CsCd4As3 [P4/mmm, No. 123] / r²SCAN+rVV10 / incompressibility: 33 GPa
Sr12GdBi11Cu12S36 [Pm, No. 6] / DFT (r2SCAN) / incompressibility: 53 GPa
Hf2AlN MAX phase / r²SCAN+rVV10 / incompressibility: 169 GPa
Ta13O33 [C2/m, No. 12] / DFT (r2SCAN) / incompressibility: 179 GPa
Tm2O3 [Ia-3] / DFT (r2SCAN) / incompressibility: 166 GPa; vs lab value: bulk modulus 130 GPa (293 K)
PtGeSe [Pca21] / r²SCAN+rVV10 / incompressibility: 140 GPa
SrLa2ZnO5 [I4/mcm, No. 140] / DFT (r2SCAN) / incompressibility: 113 GPa
strontia [R-3m, No. 166] / DFT (r2SCAN) / incompressibility: 91 GPa; vs lab value: SrO (rocksalt, Fm-3m): bulk modulus 88 GPa (adiabatic)
CaHfTeO6 [Pna21, No. 33] / DFT (r2SCAN) / incompressibility: 132 GPa
Hf3W3N [Fd-3m, No. 227] / DFT (r2SCAN) / incompressibility: 214 GPa
BaHfZrOs3PtAl2 [Pmmn, No. 59] / DFT (r2SCAN) / incompressibility: 63 GPa
dolomite-type SrSn(BO3)2 [R-3] / DFT (r2SCAN) / incompressibility: 118 GPa